thallium metaphosphate in P-42_1c, No. 114
functional: r2SCAN+rVV10
B_0: 34 GPa

Fe4ZrN5 in I-4m2, No. 119
functional: r²SCAN
maximum magnetic moment on an individual atom: 3.21 μ_B
μ_0M_s: 0.00 T
absolute value of the spin polarization at E_F: 0.0 %

terbium chromate(V) in Cmc2_1, No. 36
functional: r2SCAN+U
mass density: 6.71 g/cm^3
formation energy ΔE_cp relative to the most competing phases: 144 meV/atom

Ba3VTe4Br in I4/mcm, No. 140
functional: GGA-PBE
maximum magnetic moment on an individual atom: 1.77 μ_B
μ_0M_s: 0.07 T
absolute value of the spin polarization at E_F: 100 %
E(lowest non-FM order) − E(FM): 1 meV per magnetic atom

ErHCl in R-3m, No. 166
functional: rev-vdW-DF2
remark: 4f levels left out
energy per unit area required to peel a layer from the bulk: 14.4 meV/Å^2
depth of the highest occupied state below the vacuum level in an isolated layer: 3.50 eV
computed band gap increase from bulk to freestanding monolayer: 0.00 eV
vacuum-level shift from one side of a freestanding layer to the other: 0.00 eV

Mn2Fe2Zn in P4/nmm, No. 129
functional: r²SCAN
mass density: 7.32 g/cm^3
cohesive energy E_c: 3.46 eV per atom
D(E_F): 0.62 per eV per atom

4H-silicon carbide in P6_3mc, No. 186
functional: r2SCANh
formation energy from the elements: -0.32 eV per atom
measured: formation enthalpy -66.6 kJ/mol (4H)

CsTlBaCl4 in I4/mmm, No. 139
functional: HSE
computed smallest direct gap: 4.58 eV

Ca2Mg4As3P in P3m1
functional: HSE
computed band-gap energy: 1.94 eV

RbTiCl3 in Cmcm, No. 63
functional: r2SCAN+rVV10
maximum magnetic moment on an individual atom: 1.34 μ_B
μ_0M_s: 0.00 T
E(lowest non-FM order) − E(FM): -189 meV per magnetic atom

TlCrS2 in R-3m, No. 166
functional: r²SCAN
mass density: 6.41 g/cm^3
cohesive energy E_c: 3.70 eV per atom
D(E_F): 0.02 per eV per atom

Bi5Cu4S10 in C2/m
functional: GGA-PBE
formation energy from the elements: -0.29 eV per atom

anatase-type zirconia in I4_1/amd, No. 141
functional: GGA-PBE
magnetization M: 0.00 Bohr magnetons per atom

Se2Br2·H2O in P-1
functional: r2SCAN+D4
mass density: 3.70 g/cm^3

CuAlGeS4 in Imma, No. 74
functional: r²SCAN
volume: 17.6 Å^3/atom

Sn2SiS4 in P2_1/c, No. 14
functional: r2SCAN+rVV10
magnetization M: 0.00 Bohr magnetons per atom